DFT results

Calculations on a Si atom (in a molecule with no bond to the surface; bonded to 2 N and 2 C) of intact adsorbed SiMe2(NMe2)2 on amorphous Si3N4 bearing 4.3 NH2 groups and 4.3 NH groups per square nanometer (coverage 0.86 per nm²) with r2SCAN+rVV10 (remark: one small patch, and a learned potential made the glass; the surface is metastable, as it has a lower form) yield a min. Si-N bond distance of 1.72 angstrom, a d_max(Si–N) of 1.76 angstrom, a min. Si-C bond distance of 1.86 angstrom, a d_max(Si–C) of 1.87 angstrom and a z coordinate relative to the highest non-hydrogen atom of the slab without adsorbate of 2.2 angstrom.
Calculations on Cu2Lu (Imma) ((011) top surface, current along [100], single crystal with fully diffuse surfaces) with r2SCAN + a Boltzmann size-effect model (remark: not checked against measurements; its bulk resistivity comes from a calculation that missed its lab check) yield a resistivity at 295 K for a film thickness of 5 nm of 17.8 μΩ cm, a resistivity at 295 K for a film thickness of 10 nm of 15.3 μΩ cm and a resistivity at 295 K for a film thickness of 20 nm of 14.0 μΩ cm.
Calculations on a Zn atom (neighbours O at 1.87, 1.90 and 1.96 Å; nearest metal In at 2.80 Å; 2.21 Å from the defect) at an O vacancy with one H 3.1 Å away (charge 0; as H on metal; the missing O was bonded to 2 Ga and 1 Zn; the metals nearest to the vacant site are In at 1.9 Å, Zn at 2.2 Å, Ga at 2.7 Å, In at 3.0 Å and Ga at 3.1 Å) in non-crystalline In–Ga–Zn oxide with [In]:[Ga]:[Zn] = 1:1:2 with HSE06 on r2SCAN geometries (remark: a learned potential made the glass; it may ionize in a larger cell; this form is never the stable one in HSE06) yield a local s spin magnetization inside the PAW sphere of 0.013 electrons, a np↑ − np↓ within the atomic PAW sphere of 0.018 electrons and a d component of the site-projected spin magnetisation (PAW sphere) of 0.012 electrons.
With r2SCAN on r2SCAN+rVV10 geometries, we obtain for a C atom (bonded to 3 H and N; one of 6 alike) of intact adsorbed SiMe(NMe2)3 on bare Cu(111) surface (coverage 1.14 per nm²) a ground-state Bader charge of C of 0.28 e and an initial-state ΔBE(C 1s) range across like atoms (max − min) of 0.24 eV.